{"formula": "Zr₃TiO", "sg": "Pm3̄m", "case": "(100)-oriented surface", "xc": "DFT (r2SCAN)", "surface formation energy [J m⁻²]": 1.63}
{"formula": "Er3WN3", "sg": "P4/nmm", "case": "(001) surface", "xc": "DFT (r2SCAN)", "surface formation energy [J m⁻²]": 1.30}
{"formula": "ordered Hf₂.₅Zr₀.₅N₂", "sg": "Pmmm", "case": "(120)-oriented surface", "xc": "DFT (r2SCAN)", "surface formation energy [J m⁻²]": 2.04}
{"formula": "Mg6Ni13Rh3Si7", "sg": "R3m", "case": "(11-26) surface, no spin", "xc": "DFT (r2SCAN)", "surface formation energy [J m⁻²]": 1.95}
{"formula": "MgHf7C4N4", "sg": "R3m", "case": "(01-12) surface", "xc": "DFT (LDA)", "surface formation energy [J m⁻²]": 1.81}
{"formula": "Na₂AgAl₁₃Te₂₀", "sg": "P1", "case": "(101̄)-oriented surface", "xc": "DFT (r2SCAN)", "surface formation energy [J m⁻²]": 0.19}
{"formula": "CuAl₂SiO₆", "sg": "P1", "case": "(101)-oriented surface", "xc": "r2SCAN+U", "remark": "may be polar", "surface formation energy [J m⁻²]": 1.27}
{"formula": "CsAg₇Bi₈F₃₂", "sg": "Imm2", "case": "(100)-oriented surface", "xc": "DFT (r2SCAN)", "surface formation energy [J m⁻²]": 0.43}